Calculated properties

crystal  space group  case  functional  result
Ge$_{3}$S$_{5}$Se  Cm, monoclinic  +1% biaxial strain in the (001) plane  r2SCAN+rVV10  unit-cell edge length a 13.46 Å; lattice constant b 3.480 Å; unit cell dimension c 8.375 Å; ρ$_{calc}$ 4.085 g/cm³; average nearest-neighbor distance ⟨d$_{NN}$⟩ 2.406 Å; shortest center-to-vertex distance in the Se coordination polyhedron 2.519 Å
Fe$_{5}$NiGa$_{2}$  I4/mmm, tetragonal  -  DFT (r2SCAN)  unit-cell edge length a 5.040 Å; unit cell dimension c 7.541 Å; ρ$_{calc}$ 8.275 g/cm³; average nearest-neighbor distance ⟨d$_{NN}$⟩ 2.520 Å; shortest center-to-vertex distance in the Ni coordination polyhedron 2.520 Å; longest Ni bond length in the first coordination shell 2.594 Å